DFT results

With DFT-r2SCAN, we obtain for Mg5AuGa2 (space group Pbam) an average QTAIM charge of Mg of 1.50 e, an average QTAIM charge of Au of -2.92 e and an average QTAIM charge of Ga of -2.28 e. With r²SCAN shifted to the HSE06 gap, we obtain for AgBi₄F₁₃ (silver bismuth fluoride) (space group I4̄, No. 82) an absorption threshold for vertical transitions at α = 1 μm⁻¹ of 5.74 eV, a calculated energy difference ΔE (absorption onset minus band gap) of 0.08 eV, an absorption threshold for vertical transitions at α = 10 μm⁻¹ of 6.66 eV, a direct absorption coefficient at 589 nm of 0.00 per μm and a maximum theoretical PV efficiency for a 0.5-micrometer-thick absorber (direct absorption only) of 0.0 %. With r²SCAN+U, we obtain for Ac₂MnSnO₆ (actinium manganese tin oxide) (space group C2/m, No. 12) a calculated Eg of 2.3 eV. With DFT-r2SCAN, we obtain for strontium tin oxide (SrSnO₃) (space group Imma, No. 74) a B/G ratio of 2.22, a longitudinal sound velocity of 6.38 km/s, a transverse speed of sound of 3.39 km/s, an average sound speed v_avg of 3.78 km/s, a ΘD of 476 K and a lower limit of lattice thermal conductivity of 1.3 W m⁻¹ K⁻¹.